Computed values

AlCCrFe2 in P4/mmm, Fe-site Mn (Mn_Fe), substitution level 1/12 | r2SCAN+rVV10 | density of states within about 0.4 eV of the Fermi level: 0.654 states/eV per atom | spin polarisation near the Fermi level: -33.65 % | net spin moment of the cell: 36.28 μB | largest spin moment on one atom: 2.810 μB
Mg5Zn in P4/mmm, neutral O at an interstitial site (O_i), 54 atoms/cell | LDA | density of states within about 0.4 eV of the Fermi level: 0.369 states/eV per atom
AgCu2SnSe4 in I-42m, Mn substituting for Sn, 1 in 4 | PBEsol | density of states within about 0.4 eV of the Fermi level: 0.514 states/eV per atom | spin polarisation near the Fermi level: 5.81 % | net spin moment of the cell: 2.196 μB | largest spin moment on one atom: 2.872 μB
Ca2P3Pt7Zn in I-4m2 | rev-vdW-DF2 | density of states within about 0.4 eV of the Fermi level: 0.323 states/eV per atom
C5Si4W in R3m, neutral Si vacancy (V_Si) (site 2 of 4), 40 atoms/cell | r²SCAN | density of states within about 0.4 eV of the Fermi level: 0.220 states/eV per atom
vacancy-ordered double perovskite Br6K2Ru | vdW-DF-cx | density of states within about 0.4 eV of the Fermi level: 0.489 states/eV per atom | spin polarisation near the Fermi level: -70.65 % | largest spin moment on one atom: 1.405 μB
AlC2HfTa2 in P63/mmc | r2SCAN+SOC | density of states within about 0.4 eV of the Fermi level: 0.258 states/eV per atom
S4Te2VZr2, Te-site Cl (Cl_Te) (next to 2 V and 1 Zr) in a sheet, substitution level 1/6 | r²SCAN | density of states within about 0.4 eV of the Fermi level: 0.267 states/eV per atom | spin polarisation near the Fermi level: 75.66 % | net spin moment of the cell: 4.667 μB | largest spin moment on one atom: 1.584 μB
Au9Mg2Mn in P4/mmm | r2SCAN+rVV10 (remark: doubtful) | density of states within about 0.4 eV of the Fermi level: 0.290 states/eV per atom
ZrPdIn5 in P4/mmm, neutral In interstitial, 28-atom cell | LDA | density of states within about 0.4 eV of the Fermi level: 0.511 states/eV per atom
NTa2 in P-31m, Ta-site Pb (Pb_Ta), substitution level 1/18 | r²SCAN | density of states within about 0.4 eV of the Fermi level: 0.356 states/eV per atom
Cu2La2O5 in P42/m, La-site Hf (Hf_La), substitution level 1/8 | r²SCAN | density of states within about 0.4 eV of the Fermi level: 0.354 states/eV per atom